Simulation summary

compound, space group, case, functional, remark, "change in relaxed cleavage energy per zirconium atom (energy of segregation from the crystal to the cleaved surface, negative means embrittlement) [eV]", relative shift of the relaxed separation work from the pure-crystal value [%]
elemental rhodium, "Fm3̄m, cubic", "(111) cleavage with Zr replacing Rh atoms at the fracture plane, 4.0 Zr per nm² or 1 per 4 primitive cells of the plane, neutral cell, cut between atomic planes 2.19 Å apart", r2SCAN meta-GGA, this method missed its lab check; r2SCAN probably overstates the clean faces' magnetism, -0.12, -1.7